Computed values

| crystal | symmetry | functional | direction-averaged plasma frequency [eV] |
|---|---|---|---|
| indium sulfide (In$_{11}$S$_{16}$) | P$\bar{4}$m2 | r2SCAN+rVV10, from the Fermi surface | 2.02 |